DFT results

Na2TlGdCl6 (space group R-3) by r2SCAN+rVV10 (remark: the crystal is unstable) → energy change on hydrolysis to give HCl -0.70 eV per H₂O
TaBr2Cl3 (space group No. 59) by rev-vdW-DF2 (remark: the crystal is unstable) → energy change on hydrolysis to give HCl -0.82 eV per H₂O